Calculated properties

Q: What does DFT-HSE06 give for the Si_C–Oᵢ complex in 4H-carborundum [P6₃mc, No. 186] (4H polytype, charge +1, spin 1/2, on the quasi-cubic site of C, about C1 symmetry, nucleus: Si with 3 C at 1.85 to 1.90 Å, 1 O at 1.96 Å and 1 Si at 2.28 Å, 2.28 Å from the atom with the most spin) (remark: this charge is never the stable one; the isotropic part lacks core polarization)?
A: The ²⁹Si principal hyperfine coupling constant (smallest in magnitude) is -19.8 MHz, the ²⁹Si hyperfine parameter A_2 (principal values ordered by magnitude) is -23.1 MHz and the ²⁹Si principal hyperfine coupling constant of largest magnitude is -92.9 MHz.